Calculated properties

## MgBe2Te3 (Cc, monoclinic)
r²SCAN+rVV10 results
rigidity modulus: 27.2 GPa
Young's modulus: 69.4 GPa
Poisson's ratio σ: 0.28
volumetric mass density: 4.57 g/cm3
hydrostatic bulk modulus: 51.6 GPa
universal anisotropy: 0.50

## MnAl12 (Im-3)
r2SCAN results
rigidity modulus: 65.0 GPa
Young's modulus: 154 GPa
Poisson's ratio σ: 0.19
volumetric mass density: 3.03 g/cm3
hydrostatic bulk modulus: 81.7 GPa
universal anisotropy: 0.00

## Sc2IrPt (P4/mmm, tetragonal)
r2SCAN results
rigidity modulus: 56.6 GPa
Young's modulus: 152 GPa
Poisson's ratio σ: 0.35
volumetric mass density: 11.6 g/cm3
hydrostatic bulk modulus: 165 GPa
universal anisotropy: 0.34

## LaPdZn (P-62m, hexagonal)
r2SCAN results
rigidity modulus: 25.6 GPa
Young's modulus: 69.3 GPa
Poisson's ratio σ: 0.35
volumetric mass density: 7.89 g/cm3
hydrostatic bulk modulus: 77.7 GPa
universal anisotropy: 0.26

## ZnS (P3m1, trigonal)
r2SCAN results
rigidity modulus: 35.6 GPa
Young's modulus: 92.8 GPa
Poisson's ratio σ: 0.30
volumetric mass density: 4.13 g/cm3
hydrostatic bulk modulus: 78.5 GPa
universal anisotropy: 0.24
measured: ZnS (cubic ZnS type, F-43m): bulk modulus = 76 GPa (mean cation polyhedral modulus, equals crystal's by symmetry); ZnS (cubic, F-43m): shear modulus = 31.5 GPa; ZnS (phase not stated): Young's modulus = 74.5 GPa (CVD), Poisson's ratio = 0.29 (FLIR grade); ZnS (wurtzite, P63mc): density = 4.0859 g/cm³ (298 K, X-ray diffraction)

## Na2SrMgBi2 (Pmc21, orthorhombic)
r²SCAN+rVV10 results
rigidity modulus: 14.8 GPa
Young's modulus: 38.0 GPa
Poisson's ratio σ: 0.28
volumetric mass density: 5.19 g/cm3
hydrostatic bulk modulus: 28.6 GPa
universal anisotropy: 0.92

## ZnAl2Se4 (I-42m, tetragonal)
r2SCAN results
rigidity modulus: 27.3 GPa
Young's modulus: 68.5 GPa
Poisson's ratio σ: 0.25
volumetric mass density: 4.30 g/cm3
hydrostatic bulk modulus: 46.1 GPa
universal anisotropy: 1.1
measured: ZnAl2Se4 (chalcopyrite type, I-4): density = 4.37 g/cm³; ZnAl2Se4 (defect chalcopyrite, I-4): bulk modulus = 43.7 GPa (second-order Birch-Murnaghan fit, high-pressure X-ray diffraction)

## C8H9F2N3O4 (P21)
r²SCAN+rVV10 results
rigidity modulus: 9.2 GPa
Young's modulus: 23.6 GPa
Poisson's ratio σ: 0.29
volumetric mass density: 1.83 g/cm3
hydrostatic bulk modulus: 16.5 GPa
universal anisotropy: 1.2